Simulation summary

| Formula | Symmetry | Method | Remark | Result |
|---|---|---|---|---|
| Li₃TaSe₄ | P4̄3m | PBEsol+SOC | doubtful | orientationally averaged effective hole mass (harmonic average) 1.694 m0 |
| AuAlSe₂ | Pccm | r2SCAN+D3(BJ) | - | orientationally averaged effective hole mass (harmonic average) 0.335 m0; maximum phonon frequency at Γ (simulation cell) 441.2 1/cm |
| CsRb4F5 | C2/m | r2SCAN+D3(BJ) | doubtful | orientationally averaged effective hole mass (harmonic average) 4.146 m0 |
| Ca₃Sc₄O₉ | R3 | r2SCAN | doubtful | orientationally averaged effective hole mass (harmonic average) 1.365 m0 |
| CsKS | F4̄3m | mBEEF | - | orientationally averaged effective hole mass (harmonic average) 2.837 m0 |
| MgZn₂SSe₂ | Immm | HSE06 | doubtful | orientationally averaged effective hole mass (harmonic average) 0.434 m0 |
| In₆P₅Sb | C222 | r2SCAN | - | orientationally averaged effective hole mass (harmonic average) 0.140 m0 |
| NaAg₃ZrSe₄ | P4̄3m | LDA | - | orientationally averaged effective hole mass (harmonic average) 0.565 m0 |
| AgZnNO₄ | I4̄ | HSE06 | doubtful | orientationally averaged effective hole mass (harmonic average) 4.209 m0 |
| Ag₂HgSiS₂Se₂ | Fmm2 | r2SCAN | - | orientationally averaged effective hole mass (harmonic average) 0.682 m0 |
| Sn2GeSiO8 | C2/m | MGGAC | - | orientationally averaged effective hole mass (harmonic average) 1.388 m0 |
| Ba3Sc2O6 | I4/mmm | r2SCAN | - | orientationally averaged effective hole mass (harmonic average) 1.419 m0 |
| Pb₂MgS₃ | P3̄m1 | GLLB-SC | - | orientationally averaged effective hole mass (harmonic average) 0.286 m0 |
| ordered Ga₂Si₀.₅Ge₁.₅O₇ | R3̄m | WC | doubtful | orientationally averaged effective hole mass (harmonic average) 1.316 m0 |
| ordered Ba₀.₅Sr₀.₅I₁.₅Cl₀.₅ | R3m | HSE06 | - | orientationally averaged effective hole mass (harmonic average) 0.965 m0; maximum phonon frequency at Γ (simulation cell) 132.0 1/cm |
| LiAg₃TiSe₃S | R3m | r2SCAN | - | orientationally averaged effective hole mass (harmonic average) 0.616 m0; maximum phonon frequency at Γ (simulation cell) 351.0 1/cm |
| SrWS4 | I41/a | r2SCAN | - | orientationally averaged effective hole mass (harmonic average) 1.472 m0 |
| Ag2MgSiO4 | I-42m | r2SCAN | - | orientationally averaged effective hole mass (harmonic average) 2.586 m0 |
| LuInP₂O₈ | I4̄m2 | LDA | - | orientationally averaged effective hole mass (harmonic average) 2.783 m0; G_VRH 71.89 GPa; Young's modulus (Voigt–Reuss–Hill average) 189.2 GPa; maximum phonon frequency at Γ (simulation cell) 1081 1/cm; Hill-averaged Poisson ratio 0.316; longitudinal wave velocity of the polycrystalline aggregate 6.645 km/s |
| BaSc₂Te₄ | Cccm | MS-B86bl | - | orientationally averaged effective hole mass (harmonic average) 1.117 m0 |
| Na₂TlPSe₄ | I4̄2m | LDA | doubtful | orientationally averaged effective hole mass (harmonic average) 0.937 m0 |
| HgZn₅S₆ | P3m1 | r2SCAN+rVV10 | - | orientationally averaged effective hole mass (harmonic average) 0.570 m0 |
| AgCaCoH₆ | F4̄3m | LAK | - | orientationally averaged effective hole mass (harmonic average) 1.640 m0 |
| InGa2AlSb3As | P1 | PBEsol | doubtful: the gap is so narrow that the bands may be inverted | orientationally averaged effective hole mass (harmonic average) 0.060 m0 |
| GaIn₂B₂As₅ | Cm | r2SCAN | - | orientationally averaged effective hole mass (harmonic average) 0.114 m0; maximum phonon frequency at Γ (simulation cell) 561.3 1/cm; E_mix (ref. GaB₄As₅ and GaIn₄As₅, both Cm) 181.3 meV/atom |
| ordered TeOI₃.₅Br₀.₅ | P1 | rVV10 | doubtful | orientationally averaged effective hole mass (harmonic average) 0.763 m0 |
| ordered CaSi₀.₅Ge₁.₅O₅ | P1̄ | r2SCAN+rVV10 | - | orientationally averaged effective hole mass (harmonic average) 2.609 m0; E_mix (ref. CaGe₂O₅ and CaSi₂O₅, both C2/c) 25.68 meV/atom |
| KRbLi₂ZrTe₄ | P2 | LDA | - | orientationally averaged effective hole mass (harmonic average) 0.522 m0; E_mix (ref. Rb₂Li₂ZrTe₄ and K₂Li₂ZrTe₄, both C222) 0.691 meV/atom |
| ordered In₀.₆Ga₀.₂Al₀.₂As | R3m | r2SCAN+rVV10 | doubtful: the gap is so narrow that the bands may be inverted | orientationally averaged effective hole mass (harmonic average) 0.073 m0 |
| CaMg₅Bi₄ | P3̄m1 | r2SCAN | - | orientationally averaged effective hole mass (harmonic average) 0.112 m0 |
| Ra₂TlTaO₆ | Fm3̄m | AM05 | doubtful | orientationally averaged effective hole mass (harmonic average) 0.755 m0 |
| ordered CaZn₁.₅Cd₀.₅Se₂Te | P1 | r2SCAN | - | orientationally averaged effective hole mass (harmonic average) 0.361 m0 |